Calculated properties

Formula  Space group  Case  Functional  Result  observed
15R-ZnS  No. 160  biaxially strained by +4.5% in the (0001) plane  DFT-r2SCAN  density 3.882 g/cm³; mean distance to the nearest neighbour 2.347 Å; shortest distance from S to its first shell of neighbours 2.344 Å; longest distance from S to its first shell of neighbours 2.400 Å; strain normal to the (0001) plane -2.546 %  unstrained ZnS (hexagonal, P63mc): density 4.089 g/cm³ (single crystal, 298 K)
Bi4S3 (bismuth sulfide)  No. 166  -  r2SCAN+D3(BJ)  density 7.726 g/cm³; mean distance to the nearest neighbour 2.853 Å; lattice constant a 4.162 Å; lattice constant c 80.12 Å; mean distance from the S site to its first shell of neighbours 2.873 Å  Bi4S3 (ikunolite, R-3m): density 7.97 g/cm³ (natural mineral, about 8% of S replaced by Se, X-ray cell)